Si4C [Imm2], neutral Cu interstitial, 30-atom cell, C-rich; DFT (PBEsol); formation energy E_f: 1.44 eV
Fe3PtNi12 [Pmmm], neutral Fe-on-Ni antisite (site 4 of 5), 32-atom cell, from the pure elements; DFT (r2SCAN); formation energy E_f: -0.12 eV
Ba2In7Al [P-4m2], neutral In-on-Al antisite, 40-atom cell, from the pure elements; r2SCAN+D3(BJ); formation energy E_f: -0.48 eV
Ba4SrB3N6 [Im-3m, #229], neutral vacant N site (Va_N), vs. pure elements, 28 atoms/cell; DFT (LDA); formation energy E_f: 4.48 eV
Ti3Ir2NiInAl2 [Amm2, #38], neutral vacant Ti site (Va_Ti) (site 2 of 2), vs. pure elements, 27 atoms/cell; r2SCAN+rVV10; formation energy E_f: 3.40 eV
Pb8STe7 [P-1, #2], neutral Te-on-Pb antisite (Te_Pb) (site 4 of 4), vs. pure elements, 32 atoms/cell; DFT (PBEsol); formation energy E_f: 1.69 eV
B4PAs2Sb [Cm], neutral B vacancy (next to 1 As, 2 P and 1 Sb), 48-atom cell, from the pure elements; DFT (LDA) (remark: doubtful: it includes the strain energy of another functional's geometry); formation energy E_f: 2.25 eV
MnFe2Rh9 [P4/mmm, #123], neutral vacant Rh site (Va_Rh) (site 1 of 4), vs. pure elements, 48 atoms/cell; PET-OMat-S (machine-learned potential) (remark: not the ground state); formation energy E_f: 1.90 eV
Y2Ir3Ga [R-3m, #166], neutral vacant Ga site (Va_Ga), vs. pure elements, 24 atoms/cell; hybrid DFT (HSE06) (remark: doubtful: it includes the strain energy of another functional's geometry); formation energy E_f: 3.44 eV
Pd3AgCu2 [P4/mmm], neutral H interstitial, 24-atom cell, from the pure elements; PET-OMat-S (machine-learned potential); formation energy E_f: -0.09 eV
Cs3CdBr5 [I4/mcm, #140], neutral vacant Cs site (Va_Cs) (10-fold site), vs. pure elements, 36 atoms/cell; hybrid DFT (HSE06) (remark: doubtful: it includes the strain energy of another functional's geometry); formation energy E_f: 5.44 eV
Ba4CaSn3O12 [Im-3m, #229], neutral vacant O site (Va_O) (next to 2 Sn), vs. pure elements, 40 atoms/cell; MACE-MPA-0 (machine-learned potential); formation energy E_f: -0.52 eV
Mg3ZnO4 [P-43m, #215], neutral vacant O site (Va_O), vs. pure elements, 32 atoms/cell; DFT (PBEsol); formation energy E_f: 5.46 eV
In2AlP3 [P21, #4], neutral vacant P site (Va_P) (next to 3 Al and 1 In), vs. pure elements, 24 atoms/cell; DFT (r2SCAN) (remark: doubtful: it includes the strain energy of another functional's geometry); formation energy E_f: 3.91 eV
kotulskite (palladium monotelluride), neutral vacant Pd site (Va_Pd), supercell of 32 atoms, under tellurium-rich conditions; DFT (r2SCAN); formation energy E_f: -0.28 eV
CaAuAgIn [F-43m], neutral Ca vacancy, 32-atom cell, from the pure elements; DFT (PBEsol) (remark: doubtful); formation energy E_f: 0.86 eV